First-principles data

r²SCAN run on phosphorus impurity at the (11-22)[1-100] symmetric tilt boundary in hexagonal close-packed ruthenium, most energetically favourable interstice, solute density of one atom per 0.95 nm² (remark: this method missed its lab check) finished: dopant or impurity segregation energy, bulk Ru substitutional site as zero (negative if trapped) = -0.20 eV